DFT results

r2SCAN meta-GGA predicts that P migration by the interstitial mechanism in TiSi2 [Cmcm] (at rest P takes a site of Si and pushes that atom out, at the highest saddle for diffusion in three dimensions, P next to 5 Si and 4 Ti, host Si displaced off the lattice sites) has a vibrational energy ħω of P in the fixed host (lowest of three modes) of 36 meV, a vibrational energy ħω of P in the fixed host (middle of three modes) of 36 meV and a vibrational energy ħω of P in the fixed host (highest of three modes) of 51 meV.